crystal  space group  system  theory  remark  result
RbK3Li12Si4O16  I4/m  (211) surface  r2SCAN  may be polar  surface energy per unit area 0.75 J m-2
Ag1 B1 O4 Zn2  P1, triclinic  -  r2SCAN+rVV10  -  formation energy from the elements -1.63 eV/atom